Crystal	Case	Method	Remark	Dopant-induced shift of the lowest CBM sublevel [eV]	Spectral weight of the lowest level formed by splitting of the conduction band edge Ec [%]	Doping-induced energy shift of the second level from the bottom of the split CB edge manifold [eV]	Spectral weight of the first excited sublevel of the split conduction band minimum (CBM) [%]
InSb (space group F-43m) doped with 9.0×10²⁰ cm⁻³ Ge occupying 6.25% of the In sublattice	ordered neutral dopants, r2SCAN+rVV10 lattice parameters of the pristine host, spin-orbit coupling neglected	TASK on r2SCAN geometries	not checked against measurements	-0.382	85	1.083	13